Computed values

| Formula | Symmetry | Theory | Remark | Result |
|---|---|---|---|---|
| SiNH6F | R3m | PET-OMAD-S+D3(BJ) (machine-learned potential) | without LO-TO splitting | highest-frequency Γ mode without LO–TO splitting 2759 cm^-1 |
| Hf2CdCaO6 | Imm2 | LDA | - | hole effective mass (harmonic mean over directions) 1.698 m0 |